Computed values

Rh3Sn (space group Pm-3m), (110) surface | r²SCAN | work function 4.5 eV